{"compound": "Cs5 F2 O4 Ru1", "space_group": "No. 38", "method": "r²SCAN+rVV10", "effective density of states at the valence band edge at room temperature [cm^-3]": 6.3e+20, "VB1–VB2 splitting in the spin channel of the VBM [eV]": 2.92, "ΔE to VB top of opposite spin [eV]": 0.29}
{"compound": "Br1 Cl6 Mo1 Rb2", "space_group": "No. 1", "method": "r²SCAN+U+rVV10", "effective density of states at the valence band edge at room temperature [cm^-3]": 3.5e+20, "VB1–VB2 splitting in the spin channel of the VBM [eV]": 0.08, "ΔE to VB top of opposite spin [eV]": 0.48}
{"compound": "Co1 Mn2 O6 Ti1", "space_group": "No. 146", "method": "r²SCAN+U", "effective density of states at the valence band edge at room temperature [cm^-3]": 1.9e+20, "VB1–VB2 splitting in the spin channel of the VBM [eV]": 0.33, "ΔE to VB top of opposite spin [eV]": 1.34}
{"compound": "Y2Co2O7", "space_group": "R-3", "method": "r²SCAN+U", "effective density of states at the valence band edge at room temperature [cm^-3]": 2.6e+20, "VB1–VB2 splitting in the spin channel of the VBM [eV]": 0.02, "ΔE to VB top of opposite spin [eV]": 0.04}
{"compound": "Hf1 Pu2 Rb2 Se6", "space_group": "No. 12", "method": "r²SCAN+rVV10", "effective density of states at the valence band edge at room temperature [cm^-3]": 1.9e+19, "VB1–VB2 splitting in the spin channel of the VBM [eV]": 0.15, "ΔE to VB top of opposite spin [eV]": 1.26}
{"compound": "Li5PuO6", "space_group": "C2/m", "method": "r2SCAN", "effective density of states at the valence band edge at room temperature [cm^-3]": 1.1e+20, "VB1–VB2 splitting in the spin channel of the VBM [eV]": 0.24, "ΔE to VB top of opposite spin [eV]": 0.15}
{"compound": "Dy2CuGe4O12", "space_group": "P-1", "method": "r2SCAN", "effective density of states at the valence band edge at room temperature [cm^-3]": 2e+20, "VB1–VB2 splitting in the spin channel of the VBM [eV]": 0.45, "ΔE to VB top of opposite spin [eV]": 0.21}
{"compound": "RbTiSnCl6", "space_group": "C2", "method": "r²SCAN+U+rVV10", "effective density of states at the valence band edge at room temperature [cm^-3]": 3.7e+20, "VB1–VB2 splitting in the spin channel of the VBM [eV]": 0.59, "ΔE to VB top of opposite spin [eV]": 0.59}
{"compound": "Br6 Cl2 Fe2 Pd1", "space_group": "No. 147", "method": "r²SCAN+U+rVV10", "effective density of states at the valence band edge at room temperature [cm^-3]": 2.6e+20, "VB1–VB2 splitting in the spin channel of the VBM [eV]": 0.00, "ΔE to VB top of opposite spin [eV]": 0.48}
{"compound": "Cr3 Rh1 S6", "space_group": "No. 148", "method": "r2SCAN", "effective density of states at the valence band edge at room temperature [cm^-3]": 1.4e+20, "VB1–VB2 splitting in the spin channel of the VBM [eV]": 0.05, "ΔE to VB top of opposite spin [eV]": 0.08}
{"compound": "Er1 Mo1 O6 Pa1", "space_group": "No. 102", "method": "r2SCAN", "effective density of states at the valence band edge at room temperature [cm^-3]": 6.5e+20, "VB1–VB2 splitting in the spin channel of the VBM [eV]": 0.00, "ΔE to VB top of opposite spin [eV]": 2.26}
{"compound": "Cs2 F12 Na1 Ti3", "space_group": "No. 166", "method": "r²SCAN+U", "effective density of states at the valence band edge at room temperature [cm^-3]": 5e+20, "VB1–VB2 splitting in the spin channel of the VBM [eV]": 0.14}
{"compound": "NpF5", "space_group": "C2/c", "method": "r²SCAN+rVV10", "effective density of states at the valence band edge at room temperature [cm^-3]": 8.6e+20, "VB1–VB2 splitting in the spin channel of the VBM [eV]": 0.00, "ΔE to VB top of opposite spin [eV]": 2.40}
{"compound": "K4PaPu3O12", "space_group": "I4/mmm", "method": "r2SCAN", "effective density of states at the valence band edge at room temperature [cm^-3]": 2.5e+21, "VB1–VB2 splitting in the spin channel of the VBM [eV]": 0.00, "ΔE to VB top of opposite spin [eV]": 0.03}
{"compound": "CaIrF6", "space_group": "Fm-3m", "method": "r2SCAN", "effective density of states at the valence band edge at room temperature [cm^-3]": 1.1e+21, "VB1–VB2 splitting in the spin channel of the VBM [eV]": 0.00, "ΔE to VB top of opposite spin [eV]": 0.26}
{"compound": "F6 Mo1 V1", "space_group": "No. 148", "method": "r²SCAN+U", "effective density of states at the valence band edge at room temperature [cm^-3]": 1.2e+21, "VB1–VB2 splitting in the spin channel of the VBM [eV]": 0.00}